Simulation summary

compound, space group, case, functional, remark, result
gas-phase dissociative electron attachment e⁻ + SnMe3(OH) → SnMe2(OH) + CH3⁻, -, -, CCSD(T)//ωB97X-D3(BJ), not checked against measurements, thermochemical threshold energy at 0 K 2.91 eV
gaseous ZrOBr, -, name: bromooxozirconium, ωB97X-D3(BJ), -, Zr-O distance 1.719 Å; Zr-Br distance 2.505 Å; Br-Zr-O angle 112 degrees
adsorbate-free Mo(110), -, "C atom (in C5O5W; bonded to O and W, and to 3 Mo of the surface; one of 3 alike) of the adsorbed product of the step W(CO)6 → W(CO)5* + CO*, adsorbate coverage of 0.89 per nm²", r²SCAN+rVV10, the product may have lower forms, bond length C-O 1.29 Å; bond length C-W 2.12 Å; shortest bond length C-Mo (to the surface) 2.25 Å; longest bond length C-Mo (to the surface) 2.37 Å; height above the adsorbate-free surface's top heavy atom 1.7 Å
bond scission of adsorbed AlH2(CH3) that gives AlH2* and CH3* on the Al-terminated (100) surface of RuAl, -, -, harmonic transition-state theory on optB88-vdW//rev-vdW-DF2, the same calculation in rev-vdW-DF2 missed its lab check on barriers, "log10 of the forward rate constant in s⁻¹ (200 °C) 0.4; log10 of the forward rate constant in s⁻¹ (300 °C) 2.5; log10 of the forward rate constant in s⁻¹ (400 °C) 4.0; log10 of the backward rate constant in s⁻¹ (300 °C, per site at unit coverages) 5.6; log10 of the reaction probability per collision from the gas (300 °C) 0.0"
bare α-Al2O3(0001), -, "ordered monolayer of C6H6O (R-OH → RO* + H*, R = phenyl, H* on a surface anion), 3.41 molecules per nm², 2 per cell", rev-vdW-DF2, -, mean number of bonds to the surface 1.5 per molecule; mean bond length from the molecule's O to the surface's Al 1.76 Å; bond length from the molecule's C to the surface's Al 2.24 Å
AlN, -, "V(Al)–Ga(Al), at the lowest point of the migration energy curve", HSE, a rival form or path lies close; not checked against measurements, "relaxation volume (charge -3, Fermi level at the valence band top) 9.2 Å³; relaxation volume (charge -3, Fermi level at the conduction band bottom) -11.8 Å³"
single Ti adatom on the Pt(111) surface, -, -, r²SCAN+rVV10, this method missed its lab check on barriers; the program warned about an electronic state, hopping diffusion barrier in the easiest direction 0.244 eV
initially clean NiAl(110) after adsorption of 8.7 N atoms per nm², -, "reaction NH3(g) → N(surface) + 3/2 H2(g), periodic surface cell, 0.92 nm² in area", r²SCAN+rVV10, "this method missed its lab check; a rebuilt layer, which a real surface needn't reach; r2SCAN+rVV10's magnetism here may be an artefact; this coverage is unstable against its neighbours, or a lower structure was missed", mean reaction energy (from zero up to this coverage) 0.57 eV
Al(CH3CH(CH2)CH3)Cl2 adsorbate on RhAl(110) with mixed Al/Rh termination, -, -, r²SCAN+rVV10//rev-vdW-DF2, the same calculation in rev-vdW-DF2 missed its lab check, "adsorption energy (negative if bound) -2.26 eV; formation energy (against Al(s), CH4(g), HCl(g) and H2(g)) -1.62 eV"
monoclinic HfO2, No. 14, "V(O)–F(O), at the lowest point of the migration energy curve", HSE, a rival form or path lies close; not checked against measurements, "relaxation volume (charge +1, Fermi level at the valence band top) -1.2 Å³; relaxation volume (charge +1, Fermi level at the conduction band bottom) -1.1 Å³"
gas-phase dissociative electron attachment e⁻ + SnH2Et → SnH2⁻ + C2H5, -, -, B2GP-PLYP-D3(BJ)//ωB97X-D3(BJ), not checked against measurements, thermochemical threshold energy at 0 K 0.41 eV
anatase TiO2, No. 141, "F(O)–Al(Ti), charge 0, atom: Al with 5 O at 1.85 to 1.90 Å and 1 F at 1.91 Å, part of the defect", HSE06 ΔSCF on r²SCAN geometries, "such values missed their lab check, which had only other elements", core-level Al 2p binding-energy shift (relative to Al on Ti's site at charge -1) 0.26 eV